rev-vdW-DF2 predicts that the band of the symmetric C-H stretch of CH3 bonded to O (2 modes per cell) at the reacting site after the step O-H* + SiPh(OMe)3 → O-SiPh(OMe)2* + MeOH on amorphous SiO2 with 4.1 OH per nm² (1.5 nm² cell) (remark: one small patch, and a learned potential made the glass; the product may have lower forms) has an average length of the stretching bonds of 1.102 angstrom.
rev-vdW-DF2 predicts that the band of the Si-H stretch of SiH2 bonded to two Si (4 modes per cell) at the reacting site before the step H* + H* → H2(g) (with one atom from each of two neighbouring top atoms that aren't dimerised (SiH-H and SiH-H); each site atom also has an outer H) on Si(001)-(2×1) surface covered with adsorbed hydrogen (in-plane cell area of 2.4 nm²) has an average length of the stretching bonds of 1.501 angstrom.
rev-vdW-DF2 predicts that the band of the N-H stretch of hydrogen-bonded NH2 bonded to Si (one mode per cell) at the reacting site after the step N-H* + Hf(NEtMe)4 → N-Hf(NEtMe)3* + HNEtMe on (0001) face of beta-Si3N4 carrying 6.0 NH2 sites and 6.0 NH sites per nm² (in-plane cell area of 1.5 nm²) (remark: the product may have lower forms) has an average length of the stretching bonds of 1.030 angstrom.
PBEsol gives the band of the O-H stretch of hydrogen-bonded OH bonded to two Al (the 3rd highest in wavenumber of 3 such; one mode per cell) at the reacting site after the step O-H* + SiMe3Cl → O-SiMe3* + HCl on hydroxylated α-Al2O3(0001) surface with 15.3 bridging OH groups per nm² (in-plane cell area of 1.4 nm²) (remark: the product may have lower forms) an average length of the stretching bonds of 0.978 angstrom.
rev-vdW-DF2 predicts that the band of the O-H stretch of OH bonded to two Hf (one mode per cell) at the reacting site before the step O-H* + O-HfCl3* → (O)2HfCl2* + HCl (earlier: HfCl4 binds at O-H and loses Cl as HCl) on hydroxylated (-111) face of monoclinic-phase HfO2 with singly coordinated OH at 2.3 nm⁻² and bridging OH at 2.3 nm⁻² (in-plane cell area of 1.3 nm²) has an average length of the stretching bonds of 0.973 angstrom.
r2SCAN+rVV10 predicts that the band of the antisymmetric C-H stretch of CH3 bonded to Si (6 modes per cell) at the reacting site after the step O-H* + SiMe3(NMe2) → O-SiMe3* + HNMe2 on hydroxyl-covered wurtzite-type ZnO(0001) with 5.6 bridged OH groups per nm² (in-plane cell area of 1.1 nm²) (remark: the slab has an unscreened polarization field; the product may have lower forms) has an average length of the stretching bonds of 1.096 angstrom and a bond-projected interatomic force constant in Cartesian coordinates of 29.6 eV/Å².
rev-vdW-DF2 predicts that the band of the Mo-F stretch of F bonded to Mo and Ru (mixed with the skeletal bend at Ru bonded to F, Mo and 9 Ru; one mode per cell) at the reacting site after the step MoF6 → MoF5* + F* on bare Ru(0001) surface (in-plane cell area of 1.0 nm²) (remark: the product may have lower forms) has an average length of the stretching bonds of 1.990 angstrom.
r2SCAN+rVV10 gives the band of the O-H stretch of OH bonded to three Mg (6 modes per cell) at the reacting site before the step O-H* + MoO2Cl2 → O-MoO2Cl* + HCl on hydroxylated MgO(111), with 13.1 bridging OH per nm² (in-plane cell area of 0.9 nm²) an average length of the stretching bonds of 0.954 angstrom and a bond-projected interatomic force constant in Cartesian coordinates of 52.6 eV/Å².
rev-vdW-DF2 predicts that the band of the C-H stretch of CH3 bonded to Al and Si (one mode per cell) at the reacting site after the step SiMe3(NMe2) → SiMe3* + NMe2* on bare AlN(10-10) (in-plane cell area of 0.9 nm²) (remark: the product may have lower forms) has an average length of the stretching bonds of 1.106 angstrom.
rev-vdW-DF2 gives the band of the Si-Si stretch of SiH3 bonded to Si (mixed with the Ge-Si stretch of SiH2 bonded to Ge and Si; one mode per cell) at the reacting site after the step Si2H6(g) → Si2H5* + H* (at two bonded surface atoms (bare Ge and bare Ge)) on otherwise hydrogen-covered germanium (110) face (in-plane cell area of 1.4 nm²) (remark: the product may have lower forms) an average length of the stretching bonds of 2.351 angstrom.